{"formula": "NbNi", "sg": "P4/mmm", "case": "(110) surface, 7.6 Å film", "xc": "DFT-LDA", "workfunction [eV]": 4.40}